Computed values

bare W(110), adsorbed product of the step N2H4 → NHNH2* + H* (N2H4 dissociates at a bond to H), coverage 0.88 per nm²
functional: r²SCAN on r²SCAN+rVV10 geometries
remark: the product may have lower forms
work function Φ of the adsorbate/substrate system: 4.01 eV

adsorbate-free Pt (111) facet, adsorbed atomic F, adsorbate coverage of 0.94 per nm²
functional: r²SCAN on r²SCAN+rVV10 geometries
work function Φ of the adsorbate/substrate system: 6.20 eV

0.25 ML O(hcp)/Ru(0001)-(2×2), intact adsorbed SiH2(NEt2)2, adsorbate coverage of 0.57 per nm²
functional: r²SCAN on r²SCAN+rVV10 geometries
remark: partly dissociated, with a bond stretched by over 18%; at best metastable, as a reacted form is lower; a bond of the surface opens
work function Φ of the adsorbate/substrate system: 4.13 eV

adsorbate-free Co (0001) facet, intact adsorbed MgCp2, adsorbate coverage of 1.19 per nm²
functional: r²SCAN on r²SCAN+rVV10 geometries
remark: partly dissociated, with a bond stretched by over 18%; at best metastable, as a reacted form is lower
work function Φ of the adsorbate/substrate system: 3.59 eV